Computed values

- low-density non-crystalline InGaZnO4 (mass density 4.75 g/cm³), O atom (bonded to 2 Ga and 1 Zn; 2.95 Å from the defect) at an O vacancy holding one H (charge +1; as H on metal; the missing O was bonded to 2 Ga and 1 Zn; nearest metals Zn at 2.0 Å, Ga at 2.5 Å, Ga at 3.3 Å, In at 3.6 Å and In at 3.7 Å): LAK on r2SCAN geometries (remark: such values missed their lab check; a learned potential made the glass; includes a lasting rearrangement of the glass) ¹⁷O quadrupole coupling C_Q (eQV_zz/h) 4.28 MHz
- a-SiO2 (4.1 OH/nm²), reaction O-H* + Ru(EtCp)(dmpd) → O-Ru(dmpd)* + EtCpH (Ru(EtCp)(dmpd) = (2,4-dimethylpentadienyl)(ethylcyclopentadienyl)ruthenium), 1.45 nm² cell: ωB97M-V//r2SCAN+rVV10 (remark: not checked against measurements; one patch of a glass that a learned potential made; the slab has a lower form) reaction energy to the adsorbed products, relative to the separated reactants -0.09 eV, ΔE_rxn (separated reactants → separated products) 1.26 eV, product desorption energy 1.34 eV